Calculated properties

formula	method	interfacial energy per unit area (γ_int) [J/m²]
TaSi2 on Si(001), with segregated Hf	DFT-r2SCAN	1.24
film of YIr on InP (001)	DFT-r2SCAN	-0.43
film of NiP on AlGaN₂ (10-10)	DFT-r2SCAN	1.71
film of ScSi on Si (001), with Sn segregation	DFT-r2SCAN	1.08
film of Zr on AlN (000-1)	DFT-r2SCAN	0.15
film of NbB₂ on 4H-SiC (000-1)	DFT-r2SCAN	1.35
film of LaSi on Si (001), with Y segregation	DFT-r2SCAN	0.28
film of Sm on GaN (0001)	DFT-r2SCAN	-2.09
film of Hf₂Si on InGaAs₂ (001)	DFT-r2SCAN	0.25
film of NiSi on Si (111), with H segregation	DFT-r2SCAN	1.20
VGe2 on ZnO(000-1)	DFT-r2SCAN	1.45
Pt2Ga3 on InP(001)	DFT-r2SCAN	0.80